Computed values

HSE06 run on rutile (titanium(IV) oxide), Hf substituting for Ti (Hf_Ti) (remark: this charge state isn't settled) finished: Hf off-site displacement, q = +2 = 0.10 Å